At the r2SCAN, for the best-conducting or the mean polarisation level, NbPdZn2 (Fm-3m) (wavelength: 633, thickness: 10) shows a lowest plasmon energy for the most conductive or the average polarisation of 16.38 eV. According to PBEsol, for the best-conducting or the mean polarisation, Dy5ZrS8 (Immm) (wavelength: 555, thickness: 200) has a lowest plasmon energy for the most conductive or the average polarisation of 1.64 eV. At the r2SCAN, for the best-conducting or the mean polarisation level, Mg4HfAl3B4 (P3m1) shows a lowest plasmon energy for the most conductive or the average polarisation of 7.41 eV. At the PBEsol, for the best-conducting or the mean polarisation level, Ba2GaGe3F2 (P-4m2) (wavelength: 633, thickness: 10) shows a lowest plasmon energy for the most conductive or the average polarisation of 8.80 eV.